- RuTi (space group Pm-3m), C at a vacancy trap on the Ru sublattice, C next to 1 Ru and 4 Ti: PBEsol on rescaled r2SCAN geometries (remark: not checked against measurements) binding energy E_b between the vacancy and the C interstitial (zero-point vibrations omitted, positive if binding is favourable) 1.00 eV, E_b(C–vacancy) for interstitial C (positive = bound, incl. r²SCAN ZPE) 1.01 eV
- NiSi2 (space group Fm-3m), C at a vacancy trap on the Si sublattice, C next to 4 Si, one Ni atom moved from its own site to a site of Si: r²SCAN (remark: not checked against measurements) binding energy E_b between the vacancy and the C interstitial (zero-point vibrations omitted, positive if binding is favourable) 0.70 eV, binding energy E_b between the vacancy and the C interstitial (zero-point vibrations included, positive if binding is favourable) 0.70 eV
- Ta2N (space group P-31m), C at a vacancy trap on the N sublattice, the lowest of the inequivalent N sites, C next to 6 Ta: PBEsol on rescaled r2SCAN geometries (remark: not checked against measurements; the lowest interstitial has a host atom off its site, which may take a high barrier to reach; in the undisturbed crystal it would dissolve less, bind to vacancies more strongly and perhaps move faster) binding energy E_b between the vacancy and the C interstitial (zero-point vibrations omitted, positive if binding is favourable) 2.13 eV, E_b(C–vacancy) for interstitial C (positive = bound, incl. r²SCAN ZPE) 2.13 eV
- Ti5Si3 (space group P63/mcm), C at a vacancy trap on the Ti sublattice, the lowest of the inequivalent Ti sites, C next to 5 Ti: RPBE on rescaled r2SCAN geometries (remark: not checked against measurements; includes the vacancy's move to another kind of site; a site further from the vacancy may bind it more) binding energy E_b between the vacancy and the C interstitial (zero-point vibrations omitted, positive if binding is favourable) -1.39 eV, E_b(C–vacancy) for interstitial C (positive = bound, incl. r²SCAN ZPE) -1.38 eV
- IrO2 (space group P42/mnm), C at a vacancy trap on the O sublattice, C next to 3 Ir and 1 O: RPBE on rescaled r2SCAN geometries (remark: not checked against measurements) binding energy E_b between the vacancy and the C interstitial (zero-point vibrations omitted, positive if binding is favourable) 4.21 eV, E_b(C–vacancy) for interstitial C (positive = bound, incl. r²SCAN ZPE) 4.23 eV